the reaction Cu(hfac)(vtms)* → Cu(hfac)* + vtms* on Al-terminated θ-CuAl2(001) precovered with 5.5 C2H5 per nm² (1.83 nm² cell, hfac: hexafluoroacetylacetonate, vtms: vinyltrimethylsilane, SiC5H12) was studied in r2SCAN+rVV10//rev-vdW-DF2 (remark: the same calculation in rev-vdW-DF2 missed its lab check on clean surfaces' barriers; the surface itself rearranges; it may split as it lands; no saddle was found on the path), where its energy of the proposed path's top above the adsorbed reactant equals 1.29 eV.
Within optB88-vdW//rev-vdW-DF2, the dissociative step Si2H6* → 2 SiH3* on the Si-terminated NiSi2(111) slab precovered to 9.5 Cl nm⁻² (1.15 nm² cell) (remark: the same calculation in rev-vdW-DF2 missed its lab check on clean surfaces' barriers; the surface itself rearranges; the layer rearranges into a higher form than its reference, and a lower one may exist; no saddle, and the path may rise further) is found to have an energy of the proposed path's top above the adsorbed reactant of 3.49 eV, an energy of the proposed path's top above the separately adsorbed products of 2.47 eV and an energy of the proposed path's top relative to the gas-phase reactant of 3.11 eV.
Within r2SCAN+rVV10//rev-vdW-DF2, the reaction Ni(CO)4* → Ni(CO)3* + CO* on Al-terminated NiAl(100) (remark: the same calculation in rev-vdW-DF2 missed its lab check; it probably has a faster way to split; no saddle, as the path falls straight to the products) is found to have an energy of the proposed path's top above the adsorbed reactant of 0.05 eV and an energy of the proposed path's top relative to the gas-phase reactant of -2.38 eV.
the reaction Ru(C2H4)Cl(CO)3* → RuCl(CO)3* + C2H4* on Al/Ru-terminated RuAl(110) was studied in RPBE//rev-vdW-DF2 (remark: a ligand is bound by another atom than usual; no saddle was found on the path), where its energy of the proposed path's top above the adsorbed reactant equals 0.48 eV.